Computed values

Ir(111) with adsorbed OBO / rev-vdW-DF2 / nearest surface Ir distance from adsorbate O: 2.16 Å / nearest surface Ir distance from adsorbate B: 2.49 Å / intramolecular O–B bond length of the adsorbed species: 1.29 Å